When the recoil ejection of O from the surface of clean (110) face of rutile SnO2 (50° off-normal (outward) kick at a random open azimuth to the topmost O with 2 O-Sn bonds to the surface, 7.515 eV, one trajectory, 1.29 nm² cell, 0 K) is calculated with r²SCAN molecular dynamics, the maximum restoring force on the O atom is 3.18 eV/Å, the upward displacement of the O atom at maximum force is 0.63 Å, the off-normal flight angle at the point of O escape is 68 °, the E∥ of O as it clears the surface is 1.25 eV, the slab kinetic energy as the O atom clears the surface is 0.59 eV and the largest slab-atom displacement at the moment the ejected O comes clear is 0.28 Å.